Simulation summary

the gas-phase proton-transfer reaction Sc(NH2)2Br + NH3 → Sc(NH2)3 + HBr was studied in PW6B95-D3(BJ)//ωB97X-D3(BJ) (remark: the same calculation in ωB97M-V missed its lab check on transition metals' reaction enthalpies), where its H(products) − H(reactants) at 298 K equals 128.0 kJ/mol. Within PBEsol ΔSCF on r²SCAN+rVV10 geometries, a Ga atom (in C2H6Ga; bonded to 2 C, and to 4 W of the surface) of the adsorbed product of the step GaMe3 → GaMe2* + Me* on bare W(110) (coverage 0.88 per nm²) (remark: its lab check passed, but had no case like this; its calibration, in a metal, may not carry over; the product may have lower forms) is found to have a Ga 2p3/2 binding energy (referenced to the Fermi level, calibrated to one measured line) of 1116.09 eV. Hf-site Zn near the a-HfO2/a-In3GaZn2O8 interface (0.9 Å into the amorphous HfO2 from interface 2, at a site bonded to 8 O) was studied in HSE06 (remark: one site in one model; a metastable level; the glass itself may hold the carrier; includes a wider rearrangement of the stack; involves a charge at which the stack's own anions bond to each other; this method missed its lab check; includes rebonding), where its ε_vert(+1→0) − E_VBM(a-In3GaZn2O8) equals 2.34 eV, its lattice relaxation energy following the vertical +1 → 0 transition equals 1.52 eV and its mass-weighted displacement ΔQ between charge states +1 and 0 equals 16.0 amu^½ Å. polar orthorhombic (Pca21) HfO2 with La on 6.25% of the cation sites and compensating vacancies on 1.56% of the O sites (clamped to the polar phase's (111) plane at -3% biaxial strain, in its own lowest orientation, one quasi-random Hf30La2O63 cell) was studied in r²SCAN+rVV10, where its volume per cation site equals 32.85 Å³ and its average biaxial film stress σf (compressive negative) equals -12.0 GPa. An O atom (bonded to 3 Ga at 1.84 to 1.93 Å) (the lower in coupling of 2 such) in amorphous Ga2O3 (defect-free, quenched sample 7) was studied in HSE06 on r²SCAN geometries (remark: such values missed their lab check; a learned potential made the glass), where its nuclear quadrupole coupling constant C_Q of ¹⁷O equals 5.50 MHz. Within transition-state theory on r²SCAN+rVV10 with PBEsol's prefactor, a lone Ti adatom at a step of V(110) whose edge runs along a close-packed row (remark: this method missed its lab check on barriers; the program warned about an electronic state) is found to have a single-path hop rate of a step-attached adatom along the step foot at 25 °C of 3.9e+07 s⁻¹, a single-path hop rate of a step-attached adatom along the step foot at 100 °C of 3.6e+08 s⁻¹, a single-path hop rate of a step-attached adatom along the step foot at 250 °C of 4.6e+09 s⁻¹ and a single-path hop rate of a step-attached adatom along the step foot at 400 °C of 1.9e+10 s⁻¹. Within r2SCAN, an additional Br atom in a-Ti35Si22N43 (in one cell, at the highest saddle of the easiest endless path, with nearby atoms Ti 2.40, Ti 2.42, Ti 2.44, N 2.57, Ti 2.59, N 2.71, Ti 2.74 Å away, without zero-point energy) (remark: not checked against measurements; a site's energy may be too low, if the glass itself settled; a saddle's energy may be too low, if the glass itself settled; a most stable site has a host atom moved to another place, and a lower one may have been missed; for H in metallic glasses such barriers are mostly above the measured ones; a learned potential made the glass) is found to have a diffusion activation energy of 4.88 eV. Within HSE06 on r²SCAN geometries, an O atom (bonded to 2 Ga and 1 Zn; 3.34 Å from the defect) at an O vacancy (charge 0; the missing O was bonded to 2 Ga and 1 Zn; nearest metals Zn at 1.5 Å, Ga at 1.6 Å, Ga at 1.8 Å, Ga at 3.1 Å and Ga at 3.3 Å) in amorphous ternary oxide containing gallium and zinc in a mole ratio of 2 to 1 (remark: such values missed their lab check; a learned potential made the glass) is found to have a nuclear quadrupole coupling constant C_Q of ¹⁷O of 4.83 MHz. Within r2SCAN, the (100) surface of AlN (F-43m) (19.7 Å slab, relaxed in the 1×1 cell, cut between atomic planes 1.09 Å apart, with N outermost on one side and Al on the other, on the side cut with Al outermost, for the Al atom 2.21 Å below the outermost atom) (remark: may depend on the slab's thickness) is found to have a vertical shift from the bulk lattice site (positive towards the vacuum) of -0.01 Å, a displacement parallel to the surface from the ideal bulk site of 0.00 Å, a q_Bader of 2.40 e, a minimum Al-N distance of 1.889 Å and a site-resolved magnetic moment of 0.00 Bohr magnetons. A surface O atom (bonded to Ti; accepting an H bond from N, accepting an H bond from O; 0.2 Å below the adsorbate-free surface's top heavy atom) beside the adsorbed product of the step (O)2Ti(NMe2)2* + H2O → (O)2Ti(NMe2)(OH)* + HNMe2 (earlier: Ti(NMe2)4 binds at O-H and loses NMe2 as HNMe2, then the grafted group loses NMe2 as HNMe2 to another O-H) on hydroxylated anatase TiO2(001), with 4.7 terminal OH per nm² (coverage 0.78 per nm²) was studied in r²SCAN+rVV10 (remark: the real surface's full reconstruction is left out; one NMe2 had taken a further hydrogen beforehand, which the equation doesn't show; the product may have lower forms), where its r(O-Ti) equals 1.70 Å, its d(H···A) of the H-bond accepted from O equals 1.48 Å and its d(H···A) of the H-bond accepted from N equals 1.73 Å. a substrate-free alpha-Al2O3 film (R-3c corundum) with (01-12) orientation and 8 layers of cations (indexed on a 4.8 × 4.8 × 13.0 Å cell, 2×2 cell, bare, doped with 1 La for Al per 97 Å² cell, dopants in the middle layers) was studied in r²SCAN on r²SCAN+rVV10 geometries (remark: not checked against measurements), where its solution energy (taking up hexagonal La2O3 and giving off corundum) equals 4.353 eV per La and its vacuum-level step change abs(ΔE_vac(doped) − ΔE_vac(undoped)) equals 0.30 eV. SiHBr2 adsorbed on Si-terminated Mo5Si3(110) was studied in optB88-vdW//rev-vdW-DF2 (remark: the same calculation in rev-vdW-DF2 missed its lab check), where its ΔEf (vs. HBr(g), SiH4(g), H2(g)) equals -3.28 eV.